DFT results

CaZrP in P4/nmm, #129
functional: r2SCAN meta-GGA
permittivity at 633 nm (ε1): 2.6
permittivity at 633 nm (ε2): 10

Rb₅SbO₄Cl₂ in Amm2, #38
functional: r²SCAN+rVV10
hole mass (along a): 1.7 m_e